As substituting for Si at the (114)[1-10] symmetric tilt grain boundary in C11b MoSi2, substituting for Si 3.5 Å from the boundary plane, one solute atom per 0.81 nm²
functional: r²SCAN
remark: not checked against measurements
E_seg vs. substitutional solute in bulk MoSi2 (E_seg < 0: segregation favored): -0.16 eV